Calculated properties

When fluorite-type rhodium dihydride is calculated with r2SCAN+rVV10, the highest zone-centre vibrational wavenumber excluding the longitudinal-optical (LO) shift is 1057 cm^-1, the minimum optical vibrational frequency is 427 cm^-1 and the frequency ω for in-phase motion of hydrogen and its periodic copies is 805 cm^-1.

When InLi<sub>6</sub>Sr (space group R-3m) is calculated with r2SCAN, the highest zone-centre vibrational wavenumber excluding the longitudinal-optical (LO) shift is 351 cm^-1, the minimum optical vibrational frequency is 52 cm^-1 and the frequency ω for in-phase motion of strontium and its periodic copies is 61 cm^-1.

We ran r2SCAN on α-BaO<sub>8</sub>P<sub>2</sub>Sn and found that its highest zone-centre vibrational wavenumber excluding the longitudinal-optical (LO) shift is 1187 cm^-1, its wavenumber of the most intense Raman band in the 120–400 cm⁻¹ region is 359 cm^-1, its Raman scattering efficiency of the strongest peak in the 120–400 cm⁻¹ range is 91.5 10⁻⁹ per cm and steradian, its total Raman dS/dΩ (non-LO modes, 120–400 cm⁻¹) is 119.8 10⁻⁹ per cm and steradian and its area of the dominant Raman band in the 120–400 cm⁻¹ window normalised to the whole-spectrum area is 43 %.

We ran r2SCAN on YNi2Sb2 (space group P4/nmm) and found that its highest zone-centre vibrational wavenumber excluding the longitudinal-optical (LO) shift is 254 cm^-1 and its minimum optical vibrational frequency is -27 cm^-1.

We ran r2SCAN on LiRu<sub>2</sub>Si<sub>2</sub> (space group I4/mmm) and found that its highest zone-centre vibrational wavenumber excluding the longitudinal-optical (LO) shift is 428 cm^-1, its minimum optical vibrational frequency is 174 cm^-1 and its rms vibrational wavenumber is 274 cm^-1.

We ran r2SCAN on AsCaFGa (space group R-3m) and found that its highest zone-centre vibrational wavenumber excluding the longitudinal-optical (LO) shift is 315 cm^-1, its fraction of the total IR intensity in the strongest line is 36 %, its integrated molar absorption coefficient of the strongest IR line is 566 km/mol per formula unit and its total integrated infrared absorption intensity per unit volume is 20.46 km/mol per Å³.

When Ag<sub>2</sub>As<sub>2</sub>Na (space group I4/mmm) is calculated with r2SCAN, the highest zone-centre vibrational wavenumber excluding the longitudinal-optical (LO) shift is 263 cm^-1, the minimum optical vibrational frequency is 40 cm^-1 and the frequency ω for in-phase motion of sodium and its periodic copies is 107 cm^-1.

When Li<sub>3</sub>PTl (space group P-3m1) is calculated with r2SCAN, the highest zone-centre vibrational wavenumber excluding the longitudinal-optical (LO) shift is 506 cm^-1, the minimum optical vibrational frequency is 15 cm^-1 and the rms vibrational wavenumber is 285 cm^-1.